{"formula": "ordered InGa0.5Al0.5Se3", "sg": "No. 8", "xc": "HSE06@PBE", "calculated smallest direct gap [eV]": 1.501}
{"formula": "CdSnN2", "sg": "P-4m2", "xc": "PET-OMat-S (machine-learned potential)", "volume [Å³ per atom]": 16}
{"formula": "SnSi11", "sg": "No. 5", "case": "constrained to the GeSi11 lattice", "xc": "GFN1-xTB (tight binding)", "remark": "doubtful: the gap is so narrow that the bands may be inverted", "hole mass (harmonic mean over directions) [m_e]": 0.274}
{"formula": "LuScTa2O8", "sg": "No. 3", "case": "(001) in-plane biaxial strain of -0.8%", "xc": "DFT (PBE)", "energy relative to the unstrained cell [meV/atom]": 1.555, "mean in-plane stress, positive in tension [GPa]": -2.279}